free-standing (101) slab of polar orthorhombic (Pca21) ZrO$_{2}$ with 8 cation layers, polar axis along c, 1 HF adsorbed on each surface per 37 Å² cell; r2SCAN on r2SCAN+rVV10 geometries (remark: not checked against measurements; includes the effect of the field from its faces' net charge; the bare film is only metastable; it may have no barrier to the lower form; only metastable); mean HF uptake energy per molecule, relative to the adsorbate-free film (negative if downhill): -2.779 eV